formula  space group  system  theory  remark  result
SnTeS4  P-1, no. 2  -  r2SCAN+D3(BJ)  -  electron effective mass 0.64 m_e
Sc2Cd  I4/mmm  -  r²SCAN  -  formation energy -0.20 eV/atom
AgPt7  R-3m, no. 166  -  GGA-PBEsol  -  volume 15.2 Å³/atom
Cd3BeSe4  R3m, no. 160  -  evGW0@PBEsol  -  computed smallest direct gap 1.707 eV
GdYSb2  R-3m, no. 166  -  r²SCAN  doubtful: it includes the strain energy of another functional's geometry  formation energy -1.36 eV/atom
Hf3TaBi2As2  P3m1, no. 156  -  optB88-vdW  -  formation energy -0.42 eV/atom
VZrPt2S8  P3m1, no. 156  external pressure of 1.5 GPa  r2SCAN+D3(BJ)  -  lattice constant a 3.518 Å; lattice constant c 20.79 Å; density 5.876 g/cm³; mean distance to the nearest neighbour 2.422 Å; shortest distance from V to its first shell of neighbours 2.405 Å; longest distance from V to its first shell of neighbours 2.418 Å
CoPtSe4  P1, no. 1  -  HSE  -  density of states within about 0.4 eV of the Fermi level 0.246 states/eV per atom
cubic calcium metasilicate perovskite  Pm-3m, no. 221  -4.5% [001] uniaxial strain  r²SCAN  -  electron effective mass 0.40 m_e
NaLa2TlSe3S  Pm  -  TPSSh  -  computed band gap 2.15 eV
AgBi2F8  C2/m  at 10 GPa  r²SCAN  -  volume 11.9 Å³/atom
TaTiRh2  P4/mmm  -  TM  -  formation energy -0.50 eV/atom